| formula | symmetry | method | mean atomic volume [Å3/atom] |
|---|---|---|---|
| Ba₂SbH | P4/nmm, no. 129 | r²SCAN+rVV10 | 31.7 |